Calculated properties

crystal & space group & case & method & remark & surface energy [J/m²] \\
\hline
Fe3As & Pm-3m & (111) surface, 8.3 Å film & hybrid DFT (HSE06) & doubtful: it includes the strain energy of another functional's geometry & 1.28 \\
V4MoMn5 & P4/mmm & (110) surface, 8.1 Å film & hybrid DFT (HSE06) & doubtful: it includes the strain energy of another functional's geometry & 3.63 \\
LaPdSn & P-62m & (10-10) surface, 19.7 Å film & rev-vdW-DF2 & doubtful: it includes the strain energy of another functional's geometry & 1.20 \\
CoTi$_{2}$Zn & P4/mmm & (110)-oriented surface, 10.6 Å film & r2SCAN+rVV10 & - & 1.80 \\